Calculated properties

According to PBEsol + non-self-consistent spin-orbit coupling on rescaled r2SCAN geometries, a free-standing 0.47 nm diameter [0001] nanowire of TaSi2 (space group P6222) (8 atoms per repeat, as Ta3Si5, 300 K, current along the wire) (remark: not checked against measurements; very sensitive to the Fermi level) has a conductance in the ballistic limit of 1.92 G₀, an area-specific ballistic conductance G_bal/A of 0.850 ×10¹⁵ S/m², a ballistic conductance per unit area relative to bulk of 2.52 and a relative conductivity σ/σ_bulk (constant-τ approximation, same τ for both) of 1.56.

At the r2SCAN meta-GGA level, a free-standing [010] NW (diameter 1.05 nm) of Ni2Si (space group Pnma) (30 atoms/cell, cell formula Ni20Si10, 300 K, I ∥ wire axis) (remark: not checked against measurements; magnetic here, unlike the bulk, perhaps spuriously; functionals differ widely on its moments; its moments gain little, and may vanish with more k-points) shows a ballistic conductance at -0.2 eV relative to the Fermi level of 6.65 G₀, a ballistic conductance at -0.1 eV relative to the Fermi level of 6.79 G₀, a ballistic conductance at +0.1 eV relative to the Fermi level of 6.28 G₀ and a ballistic conductance at +0.2 eV relative to the Fermi level of 7.88 G₀.

At the r2SCAN meta-GGA level, a free-standing [100] NW (diameter 0.96 nm) of AlOs (space group Pm-3m) (16 atoms/cell, cell formula Al8Os8, 300 K, I ∥ wire axis) (remark: not checked against measurements; partly reconstructed from the ideal cut) shows a conductance in the ballistic limit of 11.0 G₀, an area-specific ballistic conductance G_bal/A of 1.18 ×10¹⁵ S/m², a ballistic conductance per unit area relative to bulk of 0.942 and a relative conductivity σ/σ_bulk (constant-τ approximation, same τ for both) of 0.541.

According to r2SCAN meta-GGA, a free-standing 0.6 nm diameter [110] nanowire of TaC (space group Fm-3m) (8 atoms per repeat, as Ta4C4, 300 K, current along the wire) (remark: not checked against measurements; magnetic here, unlike the bulk, perhaps spuriously) has a conductance in the ballistic limit of 0.921 G₀, an area-specific ballistic conductance G_bal/A of 0.253 ×10¹⁵ S/m², a ballistic conductance per unit area relative to bulk of 0.235, a relative conductivity σ/σ_bulk (constant-τ approximation, same τ for both) of 0.140 and a max(Gup, G_down)/G_total in the ballistic limit of 50 %.

According to PBEsol on rescaled r2SCAN geometries, a free-standing 0.61 nm diameter [10-10] nanowire of Ni2Al3 (space group P-3m1) (15 atoms per repeat, as Al9Ni6, 300 K, current along the wire) (remark: not checked against measurements; very sensitive to the Fermi level) has a ballistic conductance at -0.2 eV relative to the Fermi level of 4.48 G₀, a ballistic conductance at -0.1 eV relative to the Fermi level of 2.88 G₀, a ballistic conductance at +0.1 eV relative to the Fermi level of 3.61 G₀ and a ballistic conductance at +0.2 eV relative to the Fermi level of 3.78 G₀.

At the RPBE on rescaled r2SCAN geometries level, a free-standing 0.62 nm diameter [100] nanowire of Al3Zr (space group I4/mmm) (D023 structure, 7 atoms per repeat, as Al5Zr2, 300 K, current along the wire) (remark: not checked against measurements) shows a conductance in the ballistic limit of 3.91 G₀, an area-specific ballistic conductance G_bal/A of 0.985 ×10¹⁵ S/m², a ballistic conductance per unit area relative to bulk of 2.30, a relative conductivity σ/σ_bulk (constant-τ approximation, same τ for both) of 1.60 and a ratio of majority-spin to total ballistic conductance of 39 %.

At the PBEsol on rescaled r2SCAN geometries level, a free-standing 0.65 nm diameter [10-10] nanowire of Pt2Al3 (space group P-3m1) (15 atoms per repeat, as Al9Pt6, 300 K, current along the wire) (remark: not checked against measurements; partly reconstructed from the ideal cut; very sensitive to the Fermi level) shows a conductance in the ballistic limit of 3.50 G₀, an area-specific ballistic conductance G_bal/A of 0.829 ×10¹⁵ S/m², a ballistic conductance per unit area relative to bulk of 1.71 and a relative conductivity σ/σ_bulk (constant-τ approximation, same τ for both) of 0.889.

According to PBEsol + non-self-consistent spin-orbit coupling on rescaled r2SCAN geometries, a free-standing [100] NW (diameter 0.74 nm) of TaN (space group Fm-3m) (18 atoms/cell, cell formula Ta9N9, 300 K, I ∥ wire axis) (remark: not checked against measurements) has a ballistic conductance at -0.2 eV relative to the Fermi level of 5.98 G₀, a ballistic conductance at -0.1 eV relative to the Fermi level of 6.00 G₀, a ballistic conductance at +0.1 eV relative to the Fermi level of 5.91 G₀ and a ballistic conductance at +0.2 eV relative to the Fermi level of 5.23 G₀.